Simulation summary

Crystal  Space group  Theory  Result
Mg3H2Cl4  #139  PBE+D3  hole mass (harmonic mean over directions) 1.048 m_e
Cs2IBr  #123  DFT-PBEsol  bulk modulus 11 GPa